According to r2SCAN, a Zn atom (bonded to 4 O; 3.47 Å from the defect) at an O vacancy (charge 0; the missing O was bonded to 2 Ga and 1 Zn; nearest metals Zn at 1.6 Å, Ga at 1.8 Å, Ga at 1.8 Å, Zn at 3.2 Å and In at 3.4 Å) in a-InGaZnO4 obtained at a quenching rate of 270 K ps⁻¹ (remark: not checked against measurements; a learned potential made the glass; with the core hole its sign may differ) has a Zn 1s BE shift (initial state only) vs. mean Zn BE of the defect-free film of -0.04 eV and an initial-state chemical shift of the Zn 1s XPS binding energy from the same atom's defect-free value of 0.08 eV.